Q: What does HSE06 hybrid DFT give for MoNbO₄ (100) in I4̄m2 (4.0 Å film)?
A: The calculated band gap is 0.00 eV.

Q: What does HSE12s give for the (100) surface of ZrTaCoSi2 in I-4m2 (5.7 Å film)?
A: The calculated band gap is 0.00 eV.

Task: estimate the HISS result for Pb₄GeTe₅ (110) in I4 (14.2 Å film).
Answer: calculated band gap 1.71 eV

Q: What does HSE06 hybrid DFT give for RhRuTe₄ in P2₁/c?
A: The calculated band gap is 0.00 eV.

Task: estimate the HSE06 hybrid DFT result for Sn₂Rh₂Sr (101) in I4/mmm (12.3 Å film).
Answer: calculated band gap 0.00 eV

Task: estimate the r2SCAN meta-GGA result for Sc3CuZn2CdSi2 in Amm2.
Answer: calculated band gap 0.00 eV

Q: What does HSE06 hybrid DFT give for NaBaBO3 in C2/m?
A: The calculated band gap is 5.49 eV.

Task: estimate the MS-B86bl result for Al₈Pt₆Si in R3̄.
Answer: calculated band gap 0.00 eV

Q: What does r2SCAN meta-GGA give for AuIrBa₂Ge (110) in P4/nmm (8.7 Å film)?
A: The calculated band gap is 0.00 eV.

Q: What does HSE06 hybrid DFT give for tantalum(IV) sulfide in P4₂/mnm?
A: The calculated band gap is 0.00 eV.

Task: estimate the HSE12s result for Nb₅Te₄ in I4/m.
Answer: calculated band gap 0.00 eV

Q: What does HSE06 hybrid DFT give for Ba₅P₄ (001) in Cmce (16.7 Å film)?
A: The calculated band gap is 1.22 eV.

Task: estimate the HSE06 hybrid DFT result for the (110) surface of Zr5Rh4Cu in P4/mmm (7.0 Å film).
Answer: calculated band gap 0.00 eV

Q: What does HSE06 hybrid DFT give for Au6Cu5In in P2/m?
A: The calculated band gap is 0.00 eV.

Task: estimate the HSE06 hybrid DFT result for the (001) surface of HfZr2C3 in I4/mmm (13.9 Å film).
Answer: calculated band gap 0.00 eV

Task: estimate the SOGGA result for a (101̄1) surface slab of Ga₃Ba (about 7 Å thick, with Al for the outermost Ga).
Answer: calculated band gap 0.00 eV

Task: estimate the HSE06 hybrid DFT result for Al₂Zn₂Pd₃ (0001) in R3̄m (20.4 Å film).
Answer: calculated band gap 0.00 eV

Q: What does DFT (PBEsol) give for GaNi₄V in P1̄ (remark: doubtful: it relaxed to a cell whose proportions differ from the given one's by over 8%)?
A: The calculated band gap is 0.00 eV.

Q: What does HISS+SOC give for silver tetrachloroaurate in C2/c?
A: The calculated band gap is 2.82 eV.

Task: estimate the HSE06 hybrid DFT result for the (110) surface of TaRuO4 in I41md (9.6 Å film).
Answer: calculated band gap 1.13 eV

Task: estimate the HSEsol result for a (100) surface slab of AlCu₈ (about 8 Å thick ({110} on the underlying cubic axes), with Ni for the outermost Cu).
Answer: calculated band gap 0.00 eV

Q: What does HSE12s give for IrTaSi in Pnma?
A: The calculated band gap is 0.00 eV.

Task: estimate the HISS result for Zn₂NiSc₃ in P4/mmm.
Answer: calculated band gap 0.00 eV

Q: What does DFT (PBEsol) give for Al₃Ag₅ (112̄0) in R3m (4.4 Å film)?
A: The calculated band gap is 0.00 eV.

Task: estimate the HSE06 hybrid DFT result for NbTaHf₂Ge₂ (001) in Immm (14.7 Å film).
Answer: calculated band gap 0.00 eV

Q: What does HSE06 hybrid DFT give for a (100) surface slab of FeHf₄ (about 12 Å thick, with Sc for the outermost Hf)?
A: The calculated band gap is 0.00 eV.

Task: estimate the r2SCAN meta-GGA result for GaZn₂AgO₄ in Fmm2.
Answer: calculated band gap 0.42 eV

Q: What does r2SCAN-L give for the (11-20) surface of NiTeS2 in R-3m (3.4 Å film)?
A: The calculated band gap is 0.00 eV.

Q: What does HISS give for a (100) film of SrAu4ZnIn (about 7 Å thick, with Pt for the outermost Au)?
A: The calculated band gap is 0.00 eV.

Q: What does HSE06 hybrid DFT give for CoFe₂YC in P4/mmm?
A: The calculated band gap is 0.00 eV.

Task: estimate the HSE12 result for La₄N₂O₃ in C2/m.
Answer: calculated band gap 3.01 eV

Task: estimate the r2SCAN+rVV10 result for Cd₂BaCs₂O₄ in C2/m.
Answer: calculated band gap 1.83 eV